Crystal  Space group  Theory  Calculated electronic band gap [eV]
GaInN₃Y  C2/m, monoclinic  DFT (PBE)  0.65
ReSe₄V  P6̄m2, hexagonal  vdW-DF2  0.00